Calculated properties

| Crystal | System | Functional | Remark | Length of its C-Si bond to the surface (before the kick) [Å] | Mean C-H bond length within the group (before the kick) [Å] | Total Bader charge of the group (before the kick) [e] | Bader charge of the kicked C (before the kick) [e] | Mean Bader charge of the Si bonded to it (before the kick) [e] |
|---|---|---|---|---|---|---|---|---|
| amorphous SiO2 with 2.1 OSiMe3 and 2.1 OH per nm² | recoil ejection of CH3 from the surface, whole CH₃ group kicked along the outward surface normal, 1 C–Si bond to the surface, group's C atom 0.92 Å below the topmost atom, 1.45 nm² cell, 0 K | DFT (r2SCAN) | a learned potential made the glass | 1.86 | 1.09 | -0.68 | -0.81 | 2.89 |